Simulation summary

Ga3InSe4 (space group P3m1) by revTPSS -> me* 0.10 m0
8H-SiC (space group P63mc) by PBEsol -> me* 0.37 m0 [lab value: SiC (alpha, wurtzite, P63mc): electron mass 0.6 m_e (300 K)]
InGaO3 (space group R3c), +5.4% shear strain between [1-100] and [11-20] by PBEsol -> me* 0.18 m0
Mg2ZnHgSTe3 (space group Pmm2), +1% biaxial strain in the (001) plane by GLLB-SC -> me* 0.15 m0
SnS (space group Cmce) by r²SCAN+rVV10 -> me* 0.27 m0 [lab value: SnS (Pnma): electron mass 0.45 m_e (density-of-states, approximate)]
Ga2PAs (space group P3m1), on the lattice of Al2PAs by GLLB-SC -> me* 0.17 m0
θ-Al2O3 (space group C2/m) by AM05 -> me* 0.38 m0
Rb2Ca2Cl5Br (space group Cmmm), on the lattice of Cs2Ca2Cl5Br by PBEsol -> me* 0.41 m0
SnHfSeS3, two-dimensional (2D) nanosheet, -1.6% uniaxial strain in its plane, at right angles to a shortest lattice vector by revPBE (remark: doubtful: the gap is so narrow that the bands may be inverted) -> me* 0.32 m0
Ta2HfMgO8 (space group C2) by PBE (remark: doubtful) -> me* 1.28 m0
ZnV2O6 (space group C2), +2.25% biaxial strain in the (001) plane, other dimensions held by PBEsol (remark: doubtful: the k-points may have missed a band edge, or a crossing of bands) -> me* 4.06 m0
Ge2CO6 (space group C2), +1.5% shear strain between [010] and [100] by WC -> me* 0.56 m0